DFT results

* fluorinated wurtzite ZnO(0001), with 5.6 bridging F per nm², recoil ejection of ZnF from the surface, kick along the outward normal to the group ZnF as a whole with ligands that it shared with its neighbours, which has 3 Zn-O, 1 Zn-F and 2 F-Zn bonds to the surface and whose Zn lies 1.10 Å below the highest atom, 1.08 nm² cell at 0 K: RPBE on r²SCAN geometries (remark: not checked against measurements) unrelaxed removal energy of neutral ZnF (all atoms fixed) 6.30 eV
* the reaction Ni(tmeda)Cl2* + AlI2* → Ni(tmeda)Cl* + AlClI2* on Al-terminated NiAl(100), tmeda: tetramethylethylenediamine: harmonic transition-state theory on optB88-vdW//rev-vdW-DF2 (remark: the same calculation in rev-vdW-DF2 missed its lab check on barriers; the barrier may be far too high, as the path may not begin at the reactant's lowest pose; only an estimate, as no saddle converged; further bonds break past the saddle) log10 of the reverse rate constant in s⁻¹ at 300 °C, per site at unit coverages 2.4